{"formula": "elementary step N2O* → NO* + N* on C6H6-covered Mo(110) with 1.7 preadsorbed C6H6 per nm²", "case": "periodic surface cell of 1.75 square nanometres", "xc": "rev-vdW-DF2", "remark": "this method missed its lab check on clean surfaces' barriers; the barrier may be too high, as the path starts above the reactants' lowest state; the layer rearranges into a higher form than its reference, and a lower one may exist; a lower path, on which other bonds change too, may exist", "reverse activation barrier from the separately adsorbed products [eV]": 2.94, "energy of the transition state relative to the gas-phase reactant [eV]": -2.23}
{"formula": "surface reaction SiH2Cl2* → SiH2Cl* + Cl* on CsCl-type RuSi (110), Ru/Si-terminated, carrying 14.4 Si per nm² beforehand", "case": "periodic surface cell of 0.97 square nanometres", "xc": "optB88-vdW//rev-vdW-DF2", "remark": "the same calculation in rev-vdW-DF2 missed its lab check on clean surfaces' barriers; the surface itself rearranges", "reverse activation barrier from the separately adsorbed products [eV]": 1.58}
{"formula": "SiH2I2* dissociation to SiHI2* and H* on the Ni/Si-terminated NiSi(111) surface at a preadsorbed PF3 coverage of 2.6 nm⁻²", "case": "periodic surface cell of 1.16 square nanometres", "xc": "RPBE//rev-vdW-DF2", "remark": "an adsorbed state may be short-lived; the barrier may be too high, as the path starts above the reactants' lowest state; the layer rearranges into a higher form than its reference, and a lower one may exist", "reverse activation barrier from the separately adsorbed products [eV]": 1.87}